DFT results

With r2SCAN, we obtain for Nb-site Cd (Cd_Nb) (site 2 of 2) in monoclinic Nb6C5 (on 1 of 18 sublattice sites) a cell parameter a of 5.520 Å, a lattice parameter b of 9.527 Å, a lattice constant c of 5.510 Å, an average bond length at the dopant site (5 nearest neighbors) of 2.474 Å and a relative change in volume per atom of 1.331 %.

Calculations on In2Ga3P4As (No. 44) with PBEsol yield a cell parameter a of 3.995 Å, a lattice parameter b of 3.995 Å, a lattice constant c of 28.38 Å, a density ρ of 4.674 g cm⁻³, an average nearest-neighbor distance ⟨d_NN⟩ of 2.430 Å and a minimum atomic pair distance r_min of 2.382 Å.

With r2SCAN, we obtain for Si substituting for Fe (site 1 of 3) in FeGa (R-3m) (1 in 13) a cell parameter a of 12.54 Å, a lattice constant c of 7.578 Å, an average bond length at the dopant site (12 nearest neighbors) of 2.531 Å and a relative change in volume per atom of -0.439 %.

With HSE06, we obtain for In2AlP3 (No. 36) a cell parameter a of 4.061 Å, a lattice parameter b of 21.16 Å, a lattice constant c of 6.652 Å, a density ρ of 4.061 g cm⁻³, an average nearest-neighbor distance ⟨d_NN⟩ of 2.455 Å and a minimum atomic pair distance r_min of 2.358 Å.

With PBEsol, we obtain for BaCaZn2Ge2 (No. 164) a cell parameter a of 4.332 Å, a lattice constant c of 8.723 Å, a density ρ of 5.310 g cm⁻³, an average nearest-neighbor distance ⟨d_NN⟩ of 2.766 Å and a minimum atomic pair distance r_min of 2.503 Å.

Calculations on Au-site Pd (Pd_Au) (site 1 of 2) in AuIn2 (No. 157) (on 1 of 9 sublattice sites) with PBEsol yield a cell parameter a of 7.611 Å, a lattice constant c of 3.889 Å, an average bond length at the dopant site (9 nearest neighbors) of 2.836 Å and a relative change in volume per atom of -1.094 %.

With HSE06, we obtain for LiTlZnSe2 (No. 12) a cell parameter a of 13.69 Å, a lattice parameter b of 4.181 Å, a lattice constant c of 10.67 Å, a density ρ of 5.865 g cm⁻³, an average nearest-neighbor distance ⟨d_NN⟩ of 2.635 Å and a β (conventional cell) of 126.3 °.

With r2SCAN, we obtain for Al-site Pb (Pb_Al) in Au6CuAl2 (No. 69) (on 1 of 6 sublattice sites) a cell parameter a of 4.250 Å, a lattice parameter b of 11.25 Å, a lattice constant c of 12.64 Å, an average bond length at the dopant site (12 nearest neighbors) of 2.952 Å and a relative change in volume per atom of 3.823 %.

Calculations on Ga-site Li (Li_Ga) (9-fold site) in LaPt6Ga4 (No. 187) (on 1 of 12 sublattice sites) with r2SCAN yield a cell parameter a of 7.296 Å, a lattice constant c of 3.953 Å, an average bond length at the dopant site (9 nearest neighbors) of 2.540 Å and a relative change in volume per atom of -1.091 %.

With r2SCAN, we obtain for SrAuP (No. 194) a cell parameter a of 4.345 Å and a lattice constant c of 8.503 Å.

With r2SCAN+rVV10, we obtain for TiMnSe4 (C2/m) a cell parameter a of 13.40 Å, a lattice parameter b of 3.550 Å, a lattice constant c of 6.099 Å, a density ρ of 5.357 g cm⁻³, an average nearest-neighbor distance ⟨d_NN⟩ of 2.507 Å and a β (conventional cell) of 116.5 °.

Calculations on TaNb5AsP5 (No. 1) with r2SCAN yield a cell parameter a of 3.358 Å, a lattice parameter b of 3.358 Å and a lattice constant c of 17.40 Å.

Calculations on ZrMoZn4 (F-43m) with r2SCAN yield a cell parameter a of 7.103 Å.

With r2SCAN, we obtain for B-site C (C_B) in HfB12 (hafnium dodecaboride) (No. 225) (C doping level: 2.08%) a cell parameter a of 7.374 Å, an average bond length at the dopant site (5 nearest neighbors) of 1.644 Å and a relative change in volume per atom of 0.018 %.

With r2SCAN, we obtain for Nb-site vanadium in NbRhCuIn (No. 216) (on 1 of 8 sublattice sites) a cell parameter a of 6.304 Å, an average bond length at the dopant site (8 nearest neighbors) of 2.642 Å and a relative change in volume per atom of -0.805 %.

Calculations on Zr2Ag4Zn3 (No. 69) with r2SCAN yield a cell parameter a of 5.011 Å, a lattice parameter b of 8.991 Å, a lattice constant c of 13.51 Å, a density ρ of 8.837 g cm⁻³, an average nearest-neighbor distance ⟨d_NN⟩ of 2.679 Å and a minimum atomic pair distance r_min of 2.506 Å.

With PBEsol, we obtain for a (100)-cut slab of Sr2ZnPAs (with a thickness of about 14 Å, orientation given in the ordered crystal's own axes) a cell parameter a of 4.194 Å, a lattice parameter b of 9.086 Å, an average nearest-neighbor distance ⟨d_NN⟩ of 2.577 Å and a thickness excluding van der Waals radii of 11.99 Å.

Calculations on Mn substituting for As in β-As2Te3 (R-3m) (1 in 14) with r2SCAN+rVV10 yield a cell parameter a of 4.037 Å, a lattice constant c of 29.85 Å, an average bond length at the dopant site (6 nearest neighbors) of 2.824 Å and a relative change in volume per atom of -0.623 %.

Calculations on WMo15 (No. 65) with r2SCAN yield a cell parameter a of 6.308 Å, a lattice parameter b of 8.919 Å and a lattice constant c of 8.916 Å.

Calculations on Fe3N2 (Pnma) with PBEsol yield a cell parameter a of 5.689 Å, a lattice parameter b of 2.627 Å, a lattice constant c of 10.99 Å, a density ρ of 7.905 g cm⁻³, an average nearest-neighbor distance ⟨d_NN⟩ of 1.946 Å and a minimum atomic pair distance r_min of 1.932 Å.

Calculations on In-site Y (Y_In) in hexagonal InGaO3 (on 1 of 6 sublattice sites) with HSE06 yield a cell parameter a of 3.344 Å, a lattice constant c of 11.99 Å, an average bond length at the dopant site (6 nearest neighbors) of 2.270 Å and a relative change in volume per atom of 1.166 %.

With r2SCAN+rVV10, we obtain for Cu-site Pd (Pd_Cu) in TlCuS (No. 129) (on 1 of 8 sublattice sites) a cell parameter a of 3.844 Å, an average bond length at the dopant site (4 nearest neighbors) of 2.554 Å and a relative change in volume per atom of 0.752 %.

With r2SCAN, we obtain for Ba2TlNbO6 (R-3) a cell parameter a of 5.971 Å and a lattice constant c of 14.54 Å.

Calculations on Ru-site Os (Os_Ru) in RuSn2 (No. 140) (on 1 of 8 sublattice sites) with r2SCAN yield a cell parameter a of 6.384 Å, a lattice constant c of 5.771 Å, an average bond length at the dopant site (10 nearest neighbors) of 2.812 Å and a relative change in volume per atom of 0.105 %.

Calculations on AgCl4 (No. 12) with r2SCAN+D3(BJ) yield a cell parameter a of 7.065 Å, a lattice constant c of 6.276 Å, a density ρ of 3.003 g cm⁻³, an average nearest-neighbor distance ⟨d_NN⟩ of 2.250 Å, a β (conventional cell) of 106.9 ° and a mean bond length at the Ag site for 4-fold coordination of 2.434 Å.

With r2SCAN, we obtain for Se-site As (As_Se) (next to 2 Bi, 3 In and 1 La) in LaIn2BiSe4 (No. 10) (on 1 of 16 sublattice sites) a cell parameter a of 7.505 Å, a lattice parameter b of 4.310 Å, a lattice constant c of 7.850 Å, an average bond length at the dopant site (6 nearest neighbors) of 3.053 Å and a relative change in volume per atom of -1.588 %.

Calculations on Pb10S9Se (No. 12) with HSE06 yield a cell parameter a of 30.26 Å, a lattice parameter b of 4.234 Å and a lattice constant c of 8.467 Å.

Calculations on Ge-site Si (Si_Ge) in Mg2AgGeTe4 (No. 121) (on 1 of 5 sublattice sites) with r2SCAN yield a cell parameter a of 6.504 Å, a lattice constant c of 12.57 Å, an average bond length at the dopant site (4 nearest neighbors) of 2.557 Å and a relative change in volume per atom of -0.264 %.

With r2SCAN, we obtain for Se-site Br (Br_Se) in Hg3ZnS2Se2 (No. 25) (on 1 of 8 sublattice sites) a cell parameter a of 4.149 Å, a lattice parameter b of 8.467 Å, a lattice constant c of 6.010 Å, an average bond length at the dopant site (4 nearest neighbors) of 2.926 Å and a relative change in volume per atom of 1.938 %.

With HSE06, we obtain for TaNO (I41md) a cell parameter a of 3.899 Å, a lattice constant c of 10.28 Å, a density ρ of 8.966 g cm⁻³, an average nearest-neighbor distance ⟨d_NN⟩ of 1.949 Å and a minimum atomic pair distance r_min of 1.941 Å.

Calculations on Ta4Nb3V (No. 123) with r2SCAN yield a cell parameter a of 3.271 Å and a lattice constant c of 13.06 Å.

With r2SCAN, we obtain for Cu-site Be (Be_Cu) in MgCu2SiSe4 (No. 31) (on 1 of 8 sublattice sites) a cell parameter a of 7.953 Å, a lattice parameter b of 6.749 Å, a lattice constant c of 6.528 Å, an average bond length at the dopant site (4 nearest neighbors) of 2.281 Å and a relative change in volume per atom of -0.301 %.